First-principles data

Calculations on WF6 adsorbate on a clean amorphous InGaZnO4 substrate (adsorbed as the whole molecule, 0.86 per square nanometre) with r²SCAN+rVV10 (remark: partly dissociated, with a bond stretched by over 18%; one small patch, and a learned potential made the glass; a bond of the surface opens) yield a total Bader charge summed over the adsorbate atoms, net of nuclear charge of -0.48 e and a ΔE_vac on adsorption of 0.43 eV.
With B2GP-PLYP-D3(BJ)//ωB97X-D3(BJ), we obtain for the NH2⁺ + TaF4 + 2e⁻ fragmentation channel of gas-phase TaF4(NH2) under electron impact (remark: not checked against measurements) a thermochemical onset at 0 K of 15.35 eV.